First-principles data

gaseous AuI, name: gold monoiodide
functional: ωB97X-D3(BJ)
ZPVE: 0.014 eV
harmonic vibrational wavenumber: 219 cm-1

gaseous Se(NH2)(NEtMe)⁺, doublet, cation of: amido(ethylmethylamido)selenium
functional: ωB97X-D3(BJ)
remark: the ion is at best metastable
ZPVE: 3.755 eV

gaseous RuBr3, name: ruthenium tribromide
functional: ωB97X-D3(BJ)
ZPVE: 0.068 eV

gaseous VOCl2, name: dichlorooxovanadium
functional: ωB97X-D3(BJ)
ZPVE: 0.156 eV

gaseous Ge(O)H2⁻, doublet, anion of: dihydridooxogermanium
functional: ωB97X-D3(BJ)
ZPVE: 0.408 eV

gaseous In(SH)2⁺, singlet, cation of: bis(sulfanyl)indium
functional: ωB97X-D3(BJ)
ZPVE: 0.503 eV
ω$_{min}$ (harmonic): 90 cm-1
largest harmonic wavenumber: 2712 cm-1

gaseous Ru(CO)3(tBu-dad)⁻, doublet, anion of: tricarbonyl(1,4-di-tert-butyl-1,4-diazabutadiene)ruthenium
functional: ωB97X-D3(BJ)
ZPVE: 8.560 eV

gaseous TiCp(OMe)3⁺, doublet, cation of: (cyclopentadienyl)trimethoxotitanium
functional: ωB97X-D3(BJ)
ZPVE: 5.686 eV

gaseous Ru(acac), name: (acetylacetonato)ruthenium
functional: ωB97X-D3(BJ)
remark: a ground state's spin is unsure
ZPVE: 3.092 eV

gaseous Hf(EtCp)(NMe2)⁺, doublet, rearranged, cation of: (dimethylamido)(ethylcyclopentadienyl)hafnium
functional: ωB97X-D3(BJ)
ZPVE: 6.098 eV

gaseous Co(allyl)(CO)2, name: (allyl)dicarbonylcobalt
functional: ωB97X-D3(BJ)
ZPVE: 2.402 eV

gaseous TiCp(NH2)⁻, doublet, anion of: amido(cyclopentadienyl)titanium
functional: ωB97X-D3(BJ)
remark: a ground state's spin is unsure; more diffuse functions might bind the anion more; the ion is at best metastable
ZPVE: 2.916 eV

gaseous AlF3(SMe2), name: (dimethyl sulfide)trifluoroaluminium
functional: ωB97X-D3(BJ)
ZPVE: 2.352 eV

gaseous RuCpMe⁺, doublet, cation of: (cyclopentadienyl)(methyl)ruthenium
functional: ωB97X-D3(BJ)
ZPVE: 3.282 eV

gaseous IrHCl2, name: dichlorohydridoiridium
functional: ωB97X-D3(BJ)
ZPVE: 0.252 eV

gaseous HfCl4(NMe3), name: tetrachloro(trimethylamine)hafnium
functional: ωB97X-D3(BJ)
ZPVE: 3.530 eV

gaseous IrF3(OH)⁺, singlet, cation of: trifluoro(hydroxo)iridium
functional: ωB97X-D3(BJ)
remark: a ground state's spin is unsure
ZPVE: 0.590 eV
ω$_{min}$ (harmonic): 126 cm-1
largest harmonic wavenumber: 3543 cm-1

gaseous SnH(OMe)3, name: hydridotrimethoxotin
functional: ωB97X-D3(BJ)
ZPVE: 3.604 eV

gaseous SiMe2(NMe2)2, name: bis(dimethylamino)dimethylsilane
functional: ωB97X-D3(BJ)
ZPVE: 6.557 eV

gaseous FeBr(CO)4⁻, singlet, anion of: bromotetracarbonyliron
functional: ωB97X-D3(BJ)
ZPVE: 0.948 eV

gaseous V(OiPr)2, name: diisopropoxovanadium
functional: ωB97X-D3(BJ)
ZPVE: 5.365 eV

gaseous SiF3O⁻, singlet, anion of: trifluorosiloxy radical
functional: ωB97X-D3(BJ)
ZPVE: 0.333 eV
ω$_{min}$ (harmonic): 270 cm-1
largest harmonic wavenumber: 1212 cm-1

gaseous Ta(OMe)3⁻, doublet, anion of: trimethoxotantalum
functional: ωB97X-D3(BJ)
remark: the ion is at best metastable
ZPVE: 3.338 eV

gaseous Se(OH)(OMe)⁻, doublet, anion of: hydroxo(methoxo)selenium
functional: ωB97X-D3(BJ)
ZPVE: 1.443 eV
ω$_{min}$ (harmonic): 58 cm-1
largest harmonic wavenumber: 3869 cm-1

gaseous SnH(OH)2, name: hydridodihydroxotin
functional: ωB97X-D3(BJ)
ZPVE: 0.871 eV
ω$_{min}$ (harmonic): 150 cm-1
largest harmonic wavenumber: 3902 cm-1

gaseous YBr2(NH2), name: amidodibromoyttrium
functional: ωB97X-D3(BJ)
ZPVE: 0.705 eV
ω$_{min}$ (harmonic): 49 cm-1
largest harmonic wavenumber: 3628 cm-1

gaseous MoBr2(CO)2⁺, doublet, cation of: dibromodicarbonylmolybdenum
functional: ωB97X-D3(BJ)
ZPVE: 0.488 eV
ω$_{min}$ (harmonic): 14 cm-1
largest harmonic wavenumber: 2273 cm-1

gaseous NiMe2, name: dimethylnickel
functional: ωB97X-D3(BJ)
remark: a ground state's spin is unsure
ZPVE: 1.890 eV

gaseous Ti(NMe2)(OH), name: (dimethylamido)(hydroxo)titanium
functional: ωB97X-D3(BJ)
ZPVE: 2.557 eV

gaseous Co(CO)3, name: tricarbonylcobalt
functional: ωB97X-D3(BJ)
ZPVE: 0.644 eV
ω$_{min}$ (harmonic): 61 cm-1
largest harmonic wavenumber: 2203 cm-1

gaseous SiMe3(O2CH)⁺, doublet, cation of: (formato)trimethylsilane
functional: ωB97X-D3(BJ)
ZPVE: 3.658 eV

gaseous Ru(allyl)(cod)⁺, singlet, cation of: (allyl)(1,5-cyclooctadiene)ruthenium
functional: ωB97X-D3(BJ)
ZPVE: 7.011 eV